Calculated properties

Formula; Case; Method; Result
gaseous Ni(C9H21Si2)2 (C9H21Si2 has SMILES C[Si](C)(C)C=C[CH-][Si](C)(C)C); from the crystal with space group P-1; rev-vdW-DF2; "permanent electric dipole moment (μ) 0.07 D; lowest normal-mode frequency (harmonic) 28 cm-1; mean bond length ⟨d(Ni–C)⟩ 2.004 angstrom"
gaseous In(SiHClCH3)(CH3)2; -; ωB97X-D3(BJ); net dipole moment 2.33 D